Computed values

| Formula | Symmetry | System | Method | v_L (polycrystal) [km s⁻¹] | Polycrystalline transverse sound velocity [km s⁻¹] | Debye temperature Θ_D from the average sound velocity [K] |
|---|---|---|---|---|---|---|
| Fe4 Nb3 Sb4 V1 | P-43m | - | DFT-PBEsol | 5.759 | 3.009 | 392.0 |
| Hf3TiC4 | Pm-3m | - | DFT-PBEsol | 6.735 | 4.120 | 596.4 |
| NiBiSe | P213 | - | PET-OMAD-S (machine-learned potential) | 3.913 | 2.079 | 257.6 |
| rocksalt LaP | Fm-3m | - | DFT-PBE | 5.113 | 2.990 | 325.5 |
| N4 Ti1 Zr3 | Pm-3m | - | DFT-PBEsol | 8.431 | 4.885 | 719.5 |
| B2 TiRe | - | - | PET-OMAD-S (machine-learned potential) | 4.892 | 2.335 | 319.5 |
| Ag3 Cu1 I4 | P-43m | - | DFT-PBEsol | 2.858 | 1.171 | 125.0 |
| Al1 In1 N2 | R-3m | +3.38% shear, axes [1-100] and [0001] | DFT-PBEsol | 7.615 | 4.449 | 673.0 |